Computed values

According to PBEsol (partly with r²SCAN force constants) + T-matrix and Boltzmann transport, Ga-site Pb (Pb<sub>Ga</sub>) in wurtzite gallium nitride (P6<sub>3</sub>mc) (direction-averaged, defect charge -1, carrier-phonon scattering not included) (remark: the same calculation in r2SCAN missed its lab check on dopants that give free carriers; the defect's scattering is probably a little low) has a defect concentration at which κ<sub>latt</sub>(300 K) is 10% below its defect-free value of 1.6e+18 per cm³ and a defect concentration at which κ<sub>latt</sub>(300 K) is 50% below its defect-free value of 3.6e+19 per cm³.

According to HSE06 (partly with r²SCAN force constants) + T-matrix and Boltzmann transport, Ca on C's site in C (Fd-3m) (neutral) (remark: the same calculation in r2SCAN missed its lab check; rough, as its electronic state depends on the k-points) has a defect concentration at which κ<sub>latt</sub>(300 K) is 10% below its defect-free value of 1.1e+18 per cm³ and a defect concentration at which κ<sub>latt</sub>(300 K) is 50% below its defect-free value of 1.5e+19 per cm³.

At the HSE06 (partly with r²SCAN force constants) + T-matrix and Boltzmann transport level, Zn-site Sb (Sb<sub>Zn</sub>) in wurtzite zinc oxide (P6<sub>3</sub>mc) (spin-1/2 defect with q = +2, phonon-electron scattering omitted, mean over crystal directions) (remark: the same calculation in r2SCAN missed its lab check on dopants that give free carriers; the defect's scattering is probably a little low; leaves out scattering by the defect's spin or reorientation) shows a defect concentration at which κ<sub>latt</sub>(300 K) is 10% below its defect-free value of 2.5e+18 per cm³ and a defect concentration at which κ<sub>latt</sub>(300 K) is 50% below its defect-free value of 4.8e+19 per cm³.

At the PBEsol (partly with r²SCAN force constants) + T-matrix and Boltzmann transport level, interstitial P in cubic BAs (F-43m) (charge +1, no free-carrier scattering) (remark: the same calculation in r2SCAN missed its lab check on dopants that give free carriers; from a small supercell, whose images affect the defect strongly) shows a defect concentration at which κ<sub>latt</sub>(300 K) is 10% below its defect-free value of 4.2e+17 per cm³ and a defect concentration at which κ<sub>latt</sub>(300 K) is 50% below its defect-free value of 4.3e+18 per cm³.

At the HSE06 (partly with r²SCAN force constants) + T-matrix and Boltzmann transport level, the Cr interstitial (Cr<sub>i</sub>) in diamond-cubic germanium (Fd-3m) (q = +1, 2S = 5, no scattering by free electrons or holes) (remark: the same calculation in r2SCAN missed its lab check on dopants that give free carriers; leaves out scattering by the defect's spin or reorientation) shows a defect concentration at which κ<sub>latt</sub>(300 K) is 10% below its defect-free value of 1.7e+19 per cm³ and a defect concentration at which κ<sub>latt</sub>(300 K) is 50% below its defect-free value of 3.5e+20 per cm³.

According to PBEsol (partly with r²SCAN force constants) + T-matrix and Boltzmann transport, Ga-site Y (Y<sub>Ga</sub>) in zinc blende gallium antimonide (charge-neutral defect, Y relaxed from the lattice site to an interstitial-like position next to a vacancy) (remark: the same calculation in r2SCAN missed its lab check; from a small supercell, whose images affect the defect strongly; the host's gap nearly or wholly closes in this functional) has a defect concentration at which κ<sub>latt</sub>(300 K) is 10% below its defect-free value of 1.2e+18 per cm³ and a defect concentration at which κ<sub>latt</sub>(300 K) is 50% below its defect-free value of 2.6e+19 per cm³.

According to r²SCAN + T-matrix and Boltzmann transport, the B interstitial (B<sub>i</sub>) in zinc blende gallium phosphide (F-43m) (q = +1, without phonon-carrier scattering) (remark: this method missed its lab check on dopants that give free carriers; the defect's scattering is probably a little low) has a defect concentration at which κ<sub>latt</sub>(300 K) is 10% below its defect-free value of 8.6e+17 per cm³ and a defect concentration at which κ<sub>latt</sub>(300 K) is 50% below its defect-free value of 1.8e+19 per cm³.

According to PBEsol (partly with r²SCAN force constants) + T-matrix and Boltzmann transport, the Fe interstitial (Fe<sub>i</sub>) in w-indium nitride (q = +2, 4 unpaired e⁻, directional avg., excl. free-carrier scattering) (remark: the same calculation in r2SCAN missed its lab check on dopants that give free carriers; the defect's scattering is probably a little low; leaves out scattering by the defect's spin or reorientation; the host's gap nearly or wholly closes in this functional) has a defect concentration at which κ<sub>latt</sub>(300 K) is 10% below its defect-free value of 4.5e+18 per cm³ and a defect concentration at which κ<sub>latt</sub>(300 K) is 50% below its defect-free value of 7.5e+19 per cm³.

According to r²SCAN + T-matrix and Boltzmann transport, V on In's site in ZnInGaO4 (R3m) (ordered model, charge +2, no free-carrier scattering, averaged over directions) (remark: this method missed its lab check on dopants that give free carriers; the defect's scattering is probably a little low; the change in the bonds probably reaches beyond the atoms calculated; the real, disordered material conducts heat much less well) has a defect concentration at which κ<sub>latt</sub>(300 K) is 50% below its defect-free value of 4.8e+20 per cm³.